Computed values

formula & space group & case & theory & remark & result \\
\hline
AlMe3 adsorbed on Si0.5Ge0.5(100)-(2×1), with one Cl on each dimer atom & - & molecular adsorption, coverage 0.82 nm⁻² & r²SCAN+rVV10 & not checked against measurements; one random arrangement of the alloy; at best metastable, as a reacted form is lower in r2SCAN+rVV10 & adsorption energy referenced to ½ (AlMe3)2 0.13 eV \\
polar orthorhombic (Pca21) HfO2 with La on 3.12% of the cation sites and Ta on 3.12% of the cation sites & - & no applied stress, one SQS realization with cell contents Hf30LaTaO64 & DFT (PBEsol) & - & mean static relative permittivity at constant strain 23.2; ε11^S (static, a = long axis) 20.7; strain-clamped static dielectric constant εbb 25.8; ε33^S (static, polar axis c) 23.2 \\
HfCp(NMe2)3 adsorbed on fluorinated wurtzite ZnO(10-10), with 11.9 F per nm² & - & molecular adsorption, coverage 0.50 nm⁻² & r²SCAN+rVV10 & the surface is metastable, as it has a lower form; a bond of the surface opens & closest bonding distance of adsorbate Hf to surface F 2.17 Å; closest bonding distance of adsorbate N to surface Zn 1.94 Å; largest change in Hf-N bond length on adsorption 0.286 Å; largest change in Hf-C bond length on adsorption -0.085 Å; largest change in C-N bond length on adsorption 0.038 Å \\
(100) surface of HfF4 & - & reaction Hf* + F* + HNMe2(g) → Hf(NMe2)* + HF(g) at a top Hf atom (originally bonded to 6 F), surface unit cell of 1.52 nm² & HSE06-D3(BJ)//r²SCAN+rVV10 & not checked against measurements & reaction energy of ligand uptake 0.63 eV \\
gas-phase reaction BCl2Br → BCl2 + Br & - & - & a collision-limit estimate on CCSD(T)//PBE0-D3(BJ) & not checked against measurements & log₁₀ of the upper-bound high-pressure-limit rate coefficient in s⁻¹ at 200 °C -28.9; log₁₀ of the upper-bound high-pressure-limit rate coefficient in s⁻¹ at 300 °C -20.9; log₁₀ of the upper-bound high-pressure-limit rate coefficient in s⁻¹ at 400 °C -15.4 \\
amorphous In-Ga-Zn-O (In:Ga:Zn = 3:2:1) & - & hydroxyl's H at interstitial H (charge +1) & r2SCAN meta-GGA & such values missed their lab check, which had only other elements; a learned potential made the glass; some sites include a lasting rearrangement of the glass & magnitude of the ²H NQCC C_Q, 8-site average 0.240 MHz; min. absolute ²H QCC (C_Q, 8 sites) 0.152 MHz; unsigned quadrupolar coupling C_Q of the ²H nucleus, greatest value among 8 sites 0.283 MHz; 1σ width of the distribution of ²H quadrupolar coupling (C_Q) magnitudes over 8 sites 0.039 MHz \\
6R-CaSi2 & R-3m & - & r2SCAN meta-GGA & not checked against measurements & relative Fermi surface area of closed hole-like pockets 39 %; open-sheet share of the Fermi surface area 61 % \\
interstitial H at the coincidence interface of B20 CoSi(001) with bcc Ta(110) & - & Γ = 1/1.15 atoms/nm², 6:15 interface supercell, twisted by 1°, Ta lattice strained 2.7% and -3.2% & r2SCAN meta-GGA & not checked against measurements; an idealized interface, with no sites tried inside the Ta; the host has moments that may be an artifact; the interface was relaxed in a higher electronic state; the conductor would break within itself first & free-surface segregation energy from an interstitial site in bulk CoSi (negative if bound) (solute on the Ta fracture surface) -1.98 eV \\
SiF2 on α-quartz SiO2(0001) with 9.7 geminal silanols per nm² & - & molecular adsorption, coverage 0.70 nm⁻² & r²SCAN+rVV10 & this method missed its lab check & electronic adsorption energy ΔE_ads, exothermic negative -0.71 eV \\
gas-phase dissociative ionization e⁻ + Mo(NtBu)(OH) → Mo(NtBu) + OH⁺ + 2 e⁻ & - & - & r²SCAN-D4//ωB97X-D3(BJ) & not checked against measurements; a ground state's spin is unsure & minimum energy thermochemically required for the reaction at 0 K 18.39 eV \\
thermal ALD of Ni2Si on Ni-terminated δ-Ni2Si(100) (axes b < a < c) from Ni(EtCp)2, then SiCl4, then H2 & - & doses: 10 Pa for 2 s then 100 Pa for 10 s then 100 Pa for 10 s, with 5 s purges & a mean-field microkinetic model on r²SCAN+rVV10//rev-vdW-DF2 (worse than guessing on published processes) & this model missed its lab check; growth from the precursor alone may be false; the model has no sink for the precursor's carbon, so any that stays limits growth & onset temperature of the ALD window in a scan from 50 to 400 °C 400 °C \\
Al3YN4 & Cm & substitutional B on the N site (B_N), ordered alloy, 2a site coordinated by 2 Al and 2 Y at an average distance of 1.99 Å & HSE06 hybrid DFT & - & closest boron–nitrogen distance, charge state +1 1.36 Å; Δr(B) from the lattice site, q = +1 2.35 Å; closest boron–nitrogen distance, charge state 0 1.41 Å; Δr(B) from the lattice site, q = 0 2.82 Å; closest boron–nitrogen distance, charge state -1 1.49 Å; Δr(B) from the lattice site, q = -1 2.87 Å \\
Ta2AlC MAX phase & P63/mmc & averaged over orientations, single crystal with fully diffuse surfaces & RPBE + a Boltzmann size-effect model & not checked against measurements; its bulk resistivity comes from a calculation that missed its lab check & resistivity at 295 K for a film thickness of 5 nm 47.7 uOhm cm; resistivity at 295 K for a film thickness of 10 nm 36.3 uOhm cm; resistivity at 295 K for a film thickness of 20 nm 30.2 uOhm cm; resistivity at 295 K for a film thickness of 50 nm 26.7 uOhm cm \\
bulk Ru & P63/mmc & etch reaction Ru(s) + 2 HCl(g) + 3 CO(g) → RuCl2(CO)3(g) + H2(g) & rev-vdW-DF2//r²SCAN+rVV10 & only r2SCAN+rVV10 has a lab check's verdict & overall ΔE per removed atom -2.23 eV \\
Sb/N co-substituted rutile TiO2 (1 Ti-site Sb and 1 O-site N per 8 f.u.) & - & lowest-energy config. found, stress = 0, s.g. Imm2 & HSE06 on r²SCAN+rVV10 geometries & not checked against measurements & calculated band gap 3.10 eV \\
MoSi2 & I4/mmm & unsupported (110) film with a thickness of 0.68 nm, made, 3 atomic planes, ordered array of 5.6 Cl adatoms per nm² on the upper surface, at 300 K, current flow in the [1-1-1] direction & RPBE on rescaled r²SCAN geometries & not checked against measurements & Sharvin conductance per unit width 5.65 G₀/nm; ballistic conductance normalised to cross-sectional area 0.639 ×10¹⁵ S/m²; ballistic conductance per unit area normalised by its bulk value 4.40; bulk-normalized conductivity (CRTA, same τ as bulk) 2.24; G_bal/G_bal,clean along the same crystal direction 1.06 \\